Simulation summary

r2SCAN+rVV10 run on Ag(111) surface carrying 6.9 adsorbed oxygen atoms per nm², with no termination before adsorption, 0.86 nm² cell (remark: a rebuilt layer, which a real surface needn't reach; from a provisional projection) finished: mean ICOHP of the intact back bonds to Ag before the modification (surface Ag bonded to 2 O of the added atoms) = -0.62 eV, mean ICOHP of the intact back bonds to Ag after the modification (surface Ag bonded to 2 O of the added atoms) = -0.39 eV
rev-vdW-DF2 + harmonic transition-state theory run on outward diffusion of H at the Si-terminated PtSi(011) surface, axes b < a < c, the most weakly bound atom of an adsorbed layer of 10.1 H atoms/nm² (8 per cell), with the others left on the surface, from its most stable site 2.37 to 4.73 Å deep to that up to 2.37 Å deep, no tunneling (remark: not checked against measurements) finished: log10 of the rate constant in s⁻¹ (200 °C) = 10.0, log10 of the rate constant in s⁻¹ (300 °C) = 10.5, log10 of the rate constant in s⁻¹ (400 °C) = 10.8
r2SCAN on r2SCAN+rVV10 geometries run on bare Ge(100), with buckled dimers (p(2×2)), Zr atom (in C9H17N2Zr; bonded to 2 N and 5 C, and to Ge of the surface) of the adsorbed product of the step ZrCp(NMe2)3 → Zr(C5H5)(NMe2)2* + NMe2*, coverage 0.78 per nm² (remark: the product may have lower forms; less sure, as electrons probably drifted into a level that the hole pulls down) finished: Bader charge of Zr (with the core hole, counting its charge) = 1.75 e, adsorbate's gain of Bader electrons with the core hole (which overstates the charge transfer) = 0.65
harmonic transition-state theory on rev-vdW-DF2 run on decomposition of adsorbed Ti(CH3)Cl2 to adsorbed TiCl2 and adsorbed CH3 on Si/Ti-terminated Ti5Si3(0001) (remark: this method missed its lab check on barriers; the program warned about an electronic state) finished: log10 of the forward rate constant in s⁻¹ (200 °C) = 6.2, log10 of the forward rate constant in s⁻¹ (300 °C) = 7.2, log10 of the forward rate constant in s⁻¹ (400 °C) = 8.0, log10 of the backward rate constant in s⁻¹ (300 °C, per site at unit coverages) = 2.5
harmonic transition-state theory on RPBE//rev-vdW-DF2 run on elementary step cyclo[CCHCHCHCHCH]* → cyclo[CCCHCHCHCH]* + H* on the Ir(100) surface finished: log10 of the forward rate constant in s⁻¹ (200 °C) = 11.6, log10 of the forward rate constant in s⁻¹ (300 °C) = 11.9, log10 of the forward rate constant in s⁻¹ (400 °C) = 12.2, log10 of the backward rate constant in s⁻¹ (300 °C, per site at unit coverages) = 6.9
r2SCAN meta-GGA run on gallium zinc oxide (amorphous, 1 Ga per 1 Zn), O atom (bonded to 2 Ga and 1 Zn; to 2 Ga and 2 Zn without the defect; 3.40 Å from the defect) at interstitial H (charge -1; as H on metal; nearest metals Zn at 1.6 Å, Zn at 2.2 Å, Zn at 2.4 Å, Zn at 2.8 Å and Ga at 2.8 Å) (remark: such values missed their lab check; a learned potential made the glass; usually not the lowest form at this charge; includes a lasting rearrangement of the glass) finished: quadrupole coupling C_Q of ¹⁷O = 4.40 MHz, field-gradient asymmetry η = 0.46
r2SCAN meta-GGA run on indium gallium oxide (amorphous, 1 In per 2 Ga), O atom (neighbours Ga at 1.80 Å (which has 4 O), In at 2.07 Å (4 O), Ga at 2.21 Å (4 O); 2.54 Å from the defect) at an O vacancy holding two H (charge 0; as two H on metals; the missing O was bonded to 2 In and 1 Ga; nearest metals Ga at 1.9 Å, Ga at 2.7 Å, In at 2.9 Å, Ga at 3.2 Å and In at 3.3 Å) (remark: not checked against measurements; a learned potential made the glass; with the core hole its sign may differ) finished: initial-state O 1s binding-energy shift (relative to its element's mean in the defect-free film) = -0.80 eV, initial-state O 1s binding-energy shift (relative to the same atom without the defect) = -0.99 eV
RPBE+D4 run on Zr at the coherent interface of Cu(111) with two sheets of h-BN, one solute atom per 0.66 nm², matched at 1:1 surface cells, rotated by 0°, BN strained by 0.7% and 0.7% (remark: the same calculation in r2SCAN missed its lab check; an idealized interface, with no sites tried inside the BN; includes a transfer of charge that parted faces wouldn't have) finished: Rice-Wang change in the work of separation per solute atom (negative if embrittling) (solute on the BN fracture surface) = 4.06 eV
DD-r2SCAN run on gallium nitride (GaN), P_N-Al_Ga, net spin 1 μB at charge +1 and 0 μB at charge 0 (remark: the pair isn't bound at some charges; such values missed their lab check) finished: effective phonon energy (charge +1, along the +1/0 configuration coordinate) = 35 meV, relaxation energy (charge 0, from the geometry of charge +1) = 0.48 eV, Huang Rhys factor (charge 0, from the geometry of charge +1) = 9.6, effective phonon energy (charge 0, along the +1/0 configuration coordinate) = 42 meV, emission width at 0 K (electron capture at charge +1) = 0.40 eV
HSE06 ΔSCF on r2SCAN+rVV10 geometries run on bare AlN(10-10), surface N atom (bonded to 3 Al, and to Hf of the adsorbate; 0.2 Å above the adsorbate-free surface's top heavy atom) beside adsorbed HfCp(NMe2)3 (with a ligand detached from its metal), coverage 0.59 per nm² (remark: its lab check passed, but had no case like this; partly dissociated, with a bond stretched by over 18%; at best metastable, as a reacted form is lower) finished: core-level N 1s binding-energy shift (relative to the substrate's own line) = 0.15 eV
r2SCAN meta-GGA run on zirconium disilicide (ZrSi2) in No. 63, freestanding (010) thin film (t = 3.22 nm), 21 atomic layers, both faces Si-terminated and cut 2.14 Å above the next Zr layer (remark: this method missed its lab check on elements' work functions) finished: work function = 5.38 eV
HSE06 hybrid DFT run on monoclinic HfO2 in P21/c, In on Hf's site next to interstitial Li, charge +1, spin 1/2, about C1 symmetry, nucleus: O with 3 Hf at 2.13 to 2.16 Å and 1 O at 2.33 Å, with the most spin finished: isotropic ¹⁷O hyperfine coupling a = -53.7 MHz, axial ¹⁷O hyperfine coupling b (A∥ = a + 2b) = -77.8 MHz, quadrupole coupling eQVzz/h of ¹⁷O = -8.11 MHz, field-gradient asymmetry η = 0.22, net spin on the atom (in its Voronoi cell) = 0.486 electrons, net s spin on the atom (in its PAW sphere) = 0.010 electrons
r2SCAN meta-GGA run on indium zinc oxide (amorphous, 1 In per 3 Zn), H atom (neighbours Zn at 1.64 Å (which has 3 O), In at 2.07 Å (5 O); nearest O at 2.49 and 2.58 Å) at an O vacancy holding one H (charge -1; as H on metal; the missing O was bonded to 2 In and 2 Zn; nearest metals Zn at 1.9 Å, In at 1.9 Å, Zn at 2.1 Å, In at 2.4 Å and Zn at 2.7 Å) (remark: such values missed their lab check, which had only other elements; a learned potential made the glass; it may ionize in a larger cell; metals trap two of the electrons, and in HSE06 such forms are almost never as stable as charge +1) finished: quadrupole coupling C_Q of ²H = 0.067 MHz, field-gradient asymmetry η = 0.06
DD-r2SCAN run on monoclinic zirconia in No. 14, As_Zr center, net spin 1 μB at charge 0 and 0 μB at charge -1 (remark: one charge is never the lowest (negative U); the host also self-traps holes; such barriers missed their lab check, and real ones can be far lower) finished: classical capture barrier from the configuration-coordinate curves (hole capture at charge -1) = 0.60 eV, Marcus capture barrier (hole capture at charge -1) = 0.20 eV
transition-state theory on r2SCAN+rVV10 with RPBE's prefactor run on Hf monomer on Fe(100) (remark: this method missed its lab check on barriers; the prefactor is assumed, and may be tenfold off) finished: rate per path of exchange with a surface atom (25 °C) = 0.013 s⁻¹, rate per path of exchange with a surface atom (100 °C) = 8.8 s⁻¹, rate per path of exchange with a surface atom (250 °C) = 15000 s⁻¹, rate per path of exchange with a surface atom (400 °C) = 920000 s⁻¹
DD-r2SCAN run on C-type yttrium oxide, Zr_Y-Si_Y, in its lowest form at each charge (remark: the pair may not be bound; its two charges lie on unlike sites or axes; not checked against measurements) finished: transition level above valence band (+2/0) = 5.17 eV, pressure coefficient of the transition level's height above the valence band (+2/0) = 30 meV/GPa, pressure coefficient of the transition level's depth below the conduction band (+2/0) = -1 meV/GPa